First-principles data

Cr1 N5 Ti2 Zr2 (space group No. 139), (110) face, 6.6-Å-thick slab by BLYP -> electron work function 2.20 eV
La2Ni2AsP (space group P-6m2), (11-20) surface, 8.1 Å film by vdW-DF-C09 -> electron work function 3.15 eV